DFT results

When tantalum at an interstitial site in Si2CN4 (Aea2) is calculated with DFT-HSE06, the shortest Ta–N bond length, q = -3 is 2.00 Å.